With HSE06 hybrid DFT, we obtain for the N–C complex (N_O–C_Si) in alpha-quartz silica (P3221) (charge 0, spin 1/2, about C1 symmetry, nucleus: O with 1 C at 1.39 Å and 1 Si at 1.64 Å, 2.29 Å from the atom with the most spin) a p contribution to the site's PAW-sphere spin magnetisation of 0.029 electrons.
Calculations on the vacancy–Mg complex (V_Al–Mg_Al) in α-alumina (R-3c) (charge -1, spin 1/2, about C1 symmetry, nucleus: O with 4 Al at 1.85 to 2.08 Å, 2.28 Å from the atom with the most spin) with HSE06 hybrid DFT (remark: the ground state is unsure) yield a p contribution to the site's PAW-sphere spin magnetisation of 0.123 electrons.
Calculations on B on Si's site next to C on N's site in β-Si3N4 (P63/m) (charge -1, spin 1/2, on the N site with 3 Si at a mean 1.73 Å, about Cs symmetry, nucleus: N with 3 Si at 1.73 to 1.74 Å, 2.86 Å from the atom with the most spin, mean of 2 alike) with HSE06 hybrid DFT yield a p contribution to the site's PAW-sphere spin magnetisation of 0.034 electrons.
With HSE06 hybrid DFT, we obtain for the O–B complex (O_C–B_Si) in 4H-silicon carbide (4H polytype, charge 0, spin 1/2, on the hexagonal site of C and the quasi-cubic site of Si, about Cs symmetry, nucleus: O with 3 Si at 1.83 to 1.85 Å, part of the defect, 2.79 Å from the atom with the most spin) a p contribution to the site's PAW-sphere spin magnetisation of 0.004 electrons.
Calculations on Hf-site Cr (Cr_Hf) in m-hafnium oxide (charge -1, spin 3/2, about C1 symmetry, nucleus: O with 1 Cr at 2.09 Å and 3 Hf at 2.13 to 2.24 Å, 2.09 Å from the atom with the most spin) with HSE06 hybrid DFT yield a p contribution to the site's PAW-sphere spin magnetisation of -0.007 electrons.
Calculations on Zr-site As (As_Zr) in baddeleyite (zirconia) (charge -2, spin 1/2, about C1 symmetry, nucleus: O with 3 Zr at 2.05 to 2.16 Å, 2.91 Å from the atom with the most spin) with HSE06 hybrid DFT (remark: this charge is never the stable one) yield a p contribution to the site's PAW-sphere spin magnetisation of 0.004 electrons.
Calculations on Hf-site Al (Al_Hf) in HZO (Pc) (polar orthorhombic phase, Hf and Zr in alternate (001) planes, charge +1, spin 1, about C1 symmetry, nucleus: O with 2 Hf at 2.09 to 2.19 Å, 1 Zr at 2.23 Å and 1 O at 2.26 Å, 4.97 Å from the atom with the most spin) with HSE06 hybrid DFT (remark: a lower, rearranged state exists) yield a p contribution to the site's PAW-sphere spin magnetisation of 0.302 electrons.
Calculations on a N-site vacancy (V_N) in wurtzite aluminum nitride (charge 0, spin 1/2, about Cs symmetry, nucleus: N with 4 Al at 1.88 to 1.90 Å, 4.82 Å from the atom with the most spin, mean of 2 alike) with HSE06 hybrid DFT yield a p contribution to the site's PAW-sphere spin magnetisation of 0.018 electrons.
With HSE06 hybrid DFT, we obtain for interstitial O in beta-Ga2O3 (C2/m) (charge +1, spin 1/2, about C1 symmetry, nucleus: O with 1 O at 1.31 Å and 2 Ga at 2.05 to 2.06 Å, part of the defect, 1.31 Å from the atom with the most spin) a p contribution to the site's PAW-sphere spin magnetisation of 0.349 electrons.
Calculations on Ti-site Cu (Cu_Ti) in anatase titanium dioxide (I41/amd) (charge 0, spin 3/2, about C2v symmetry, nucleus: O with 1 Cu at 2.02 Å and 2 Ti at 2.10 Å, 2.02 Å from the atom with the most spin) with HSE06 hybrid DFT (remark: a lower, rearranged state exists) yield a p contribution to the site's PAW-sphere spin magnetisation of 0.814 electrons.